Simulation summary

Task: estimate the PBEsol ΔSCF on r2SCAN+rVV10 geometries result for a Sb atom (in Br2Sb; bonded to 2 Br, and to O of the surface) of the adsorbed product of the step O-H* + SbBr3 → O-SbBr2* + HBr on (101) face of alpha-cristobalite SiO<sub>2</sub> carrying 4.9 hydroxyls per square nanometre as single silanols (adsorbed at a surface density of 0.61 × 10¹⁴ per cm²) (remark: its lab check passed, but had no case like this; its calibration, in a metal, may not carry over; the product may have lower forms; less sure, as electrons probably drifted into a level that the hole pulls down).
Answer: Sb 3d5/2 BE (vs. E<sub>vac</sub> of the adsorbate-free surface, one-point calibration to experiment) 536.37 eV

Task: estimate the HSE06 result for the Si-W pair (Si<sub>Hf</sub>–W<sub>Hf</sub>) in monoclinic HfO<sub>2</sub> (charge 0, spin 1, about C1 symmetry, nucleus: O with 1 W at 2.03 Å and 2 Hf at 2.03 to 2.12 Å, 2.03 Å from the atom with the most spin).
Answer: ¹⁷O isotropic hyperfine coupling constant 2.07 MHz, anisotropic part b of the ¹⁷O hyperfine interaction (A∥ = a<sub>iso</sub> + 2b) -2.65 MHz, quadrupolar coupling constant χ of oxygen-17 -3.01 MHz, EFG asymmetry parameter η 0.29, Voronoi atomic spin population ρ 0.076 electrons and site-projected net spin of p character (PAW sphere) 0.024 electrons

Q: What does HSE06 on r2SCAN geometries give for an O atom (bonded to 3 Ga; 2.63 Å from the defect) at an O vacancy holding one H (charge -1; as H on metal; the missing O was bonded to 1 In and 2 Ga; nearest metals Ga at 1.8 Å, In at 2.1 Å, Ga at 2.1 Å, Ga at 3.4 Å and Ga at 3.6 Å) in amorphous In-Ga-O with In:Ga = 1:5 (remark: such values missed their lab check; a learned potential made the glass; metals trap two of the electrons, and in HSE06 such forms are almost never as stable as charge +1)?
A: The nuclear quadrupole coupling constant C_Q of ¹⁷O is 4.51 MHz.